orthorhombic TiNbGe$_2$ (space group Cmmm) by MACE-MPA-0 (machine-learned potential) -> mean atomic volume 16.6 A^3/atom